A neutral vacancy on the Zn sublattice (8-fold site) in Pd4Zn2SnGe in P4/mmm (32-atom cell) was studied in PBEsol, where its density of electronic states g(E) within roughly 0.4 eV on either side of the Fermi level equals 0.427 states/eV per atom.
Ge substituting for In in InSn3 in I4/mmm (1 in 8) was studied in r2SCAN+rVV10+SOC (remark: doubtful), where its density of electronic states g(E) within roughly 0.4 eV on either side of the Fermi level equals 0.452 states/eV per atom.
A neutral N vacancy (site 1 of 4) in Zr3Nb2CN4 in Cm (30-atom cell) was studied in HISS, where its density of electronic states g(E) within roughly 0.4 eV on either side of the Fermi level equals 0.288 states/eV per atom.
As substituting for Ge (4-fold site) in BaIrGe3 in I4mm (1 in 15) was studied in r2SCAN, where its density of electronic states g(E) within roughly 0.4 eV on either side of the Fermi level equals 0.352 states/eV per atom.